Calculated properties

When an amorphous oxide with a metal composition of In:Ga:Zn = 1:2:1 (defect-free) is calculated with LAK ΔSCF on r2SCAN geometries (remark: such values missed their lab check; a learned potential made the glass), the shift in mean E_B(O 1s) − E_B(In 3d) with respect to crystalline In2O3, largest of 8 quenched samples is 0.31 eV, the spread (1 SD) of the change in the mean O 1s − In 3d core-level binding energy separation among 8 quenched structures is 0.08 eV, the change in mean BE difference (O 1s minus Zn 2p) relative to crystalline ZnO, 8-sample quench average is -0.24 eV, the change in the mean O 1s − Zn 2p binding-energy difference relative to crystalline ZnO, lowest of 8 quenched samples is -0.37 eV, the shift in mean E_B(O 1s) − E_B(Zn 2p) with respect to crystalline ZnO, largest of 8 quenched samples is -0.14 eV and the spread (1 SD) of the change in the mean O 1s − Zn 2p core-level binding energy separation among 8 quenched structures is 0.07 eV.

We ran LAK ΔSCF on r2SCAN geometries on a-InGaO (In:Ga = 1:5) (defect-free, quenched sample 8) (remark: such values missed their lab check; a learned potential made the glass) and found that its mean O 1s − In 3d core-level binding energy difference minus that of crystalline In2O3 is 0.30 eV and its Δ(ΔBE) vs. crystalline β-Ga2O3 (mean O 1s BE minus mean Ga 2p BE) is -0.16 eV.

When a-InZnO (In:Zn = 1:2) (defect-free, quenched sample 4) is calculated with r2SCAN ΔSCF (remark: such values missed their lab check; a learned potential made the glass), the mean O 1s − In 3d core-level binding energy difference minus that of crystalline In2O3 is -0.08 eV and the mean O 1s − Zn 2p core-level binding energy difference minus that of crystalline ZnO is -0.46 eV.

When amorphous In-Zn oxide (In:Zn = 1:1) (defect-free, quenched sample 5) is calculated with LAK ΔSCF on r2SCAN geometries (remark: such values missed their lab check; a learned potential made the glass), the mean O 1s − In 3d core-level binding energy difference minus that of crystalline In2O3 is -0.08 eV and the mean O 1s − Zn 2p core-level binding energy difference minus that of crystalline ZnO is -0.53 eV.

We ran LAK ΔSCF on r2SCAN geometries on an amorphous oxide with a metal composition of In:Ga:Zn = 1:4:1 (defect-free, quenched sample 7) (remark: such values missed their lab check; a learned potential made the glass) and found that its mean O 1s − In 3d core-level binding energy difference minus that of crystalline In2O3 is 0.28 eV, its Δ(ΔBE) vs. crystalline β-Ga2O3 (mean O 1s BE minus mean Ga 2p BE) is -0.18 eV and its mean O 1s − Zn 2p core-level binding energy difference minus that of crystalline ZnO is 0.00 eV.